Computed values

| Formula | Space group | Case | Theory | Remark | Result |
|---|---|---|---|---|---|
| (011)-oriented AgMnSnS₄ surface | Imma, #74 | outermost layer a half-occupied layer of Sn, subsurface Ag, from the bulk band edges | HSE06 | - | electron affinity χ 5.19 eV |
| silicon (Si) | - | Clᵢ–Sn_Si pair | HSE06 | Sn_Si–Cl_i(+1) is lower with its parts further apart | (0/+) level relative to the valence band maximum 1.07 eV; (0/+) level's depth below the conduction band minimum 0.07 eV |
| molybdenum ditelluride (MoTe₂) | P6̄m2, #187 | Te_Mo, 2h position, fractional coordinates 1/3, 2/3, 0.32 | r2SCAN+rVV10 with HSE06 band edges | - | zero-phonon line (ZPL) for hole capture at q = -1 0.66 eV; Franck–Condon relaxation energy on hole trapping by the -1 charge state 0.05 eV; vertical emission energy for radiative hole capture by the -1 state 0.61 eV; FWHM at 300 K of the luminescence from hole capture by a centre of charge -1 0.12 eV |
| (120)-oriented KLi₃PbO₄ surface | P1̄, #2 | outermost layer Li, subsurface Li, Li and 3 O | r2SCAN | - | energy of filled surface states above the top of the valence band 0.90 eV; unoccupied surface-state position below the conduction band edge 0.14 eV; azimuthally averaged tensile surface stress 0.8 N/m |